DFT results

AsNbRu in P6̄2m; r2SCAN meta-GGA; mass density: 9.69 g/cm3; decomposition energy (negative if stable): 112 meV/atom; energy of cohesion: 5.68 eV atom⁻¹; Fermi-level density of states: 0.72 per eV per atom